Simulation summary

| crystal | symmetry | system | method | remark | result | lab value |
|---|---|---|---|---|---|---|
| LiCuO (1 1 0) surface | I4/mmm, #139 | film thickness 12.0 Å | rigid-ion Morse (force field) | - | surface energy 0.3 J/m² | - |
| half-Heusler NiMnSb (1 1 0) surface | F-43m, #216 | film thickness 8.3 Å | PBE | - | surface energy 1.2 J/m² | - |
| ordered InP<sub>0.5</sub>Sb<sub>0.5</sub> (11-20) surface | P3m1, #156 | film thickness 8.7 Å | MACE-MPA-0 (machine-learned potential) | - | surface energy 0.3 J/m² | - |
| HfSnO<sub>4</sub> | P-3m1, #164 | phosphorus atom occupying an oxygen lattice site (P<sub>O</sub>) (next to 3 Sn), sublattice concentration 1/16 | MACE-MPA-0+D3(BJ) (machine-learned potential) | - | substitution energy 4.7 eV | - |
| InCuGa<sub>2</sub>O<sub>4</sub> | P-6m2, #187 | mercury atom occupying a gallium lattice site (Hg<sub>Ga</sub>), sublattice concentration 1/8 | r2SCAN | doubtful: it includes the strain energy of another functional's geometry | substitution energy 6.1 eV | - |
| SRO (SrRuO<sub>3</sub>) | Imma, #74 | fluorine atom occupying an oxygen lattice site (F<sub>O</sub>) (5-fold site), sublattice concentration 1/18 | r2SCAN | - | substitution energy -0.7 eV | - |
| PdNiGe<sub>2</sub> (0 1 0) surface | Pmc2<sub>1</sub>, #26 | film thickness 17.8 Å | LDA | - | surface energy 1.8 J/m² | - |
| HfTiGe<sub>2</sub>Si<sub>2</sub> | F222, #22 | - | PET-OMat-S (machine-learned potential) | - | volume 16 Å³ per atom | - |
| In<sub>2</sub>AlP<sub>3</sub> (11-20) surface | P3m1, #156 | film thickness 4.1 Å | HSE06 | - | electron affinity 3.4 eV | - |
| ZrTaTe<sub>4</sub> | P-3m1, #164 | bromine atom occupying a tellurium lattice site (Br<sub>Te</sub>) (next to 3 Zr), Br doping level: 25% | LDA (VWN) | - | density of states within about 0.4 eV of the Fermi level 0.540 states/eV per atom | - |
| GeSi<sub>2</sub>N<sub>4</sub> (0 1 0) surface | P2<sub>1</sub>/m, #11 | film thickness 7.4 Å | PET-OMAD-S (machine-learned potential) | - | surface energy 2.5 J/m² | - |
| Sr<sub>2</sub>HfSnO<sub>6</sub> | I4/m, #87 | - | PBEsol | - | mean electron effective mass 0.36 electron masses | - |
| c-silicon | - | - | PBEsol | - | bulk modulus 94 GPa | bulk modulus 99.2 GPa |
| PdNi (0 0 1) surface | Pmmn, #59 | film thickness 5.4 Å | PBE | - | density of states within about 0.2 eV of the Fermi level 1.813 states/eV per atom; spin polarisation near the Fermi level -83.69 %; largest spin moment on one atom 0.896 μB | - |
| alpha-MgH2 | P42/mnm | (001) surface, 18.0 Å film | r2SCAN | - | surface energy 0.8 J/m² | - |
| D019 WCo3 | P63/mmc | (0001) surface, 8.1 Å film | PBE | - | net magnetic moment 0.3 μB per atom | - |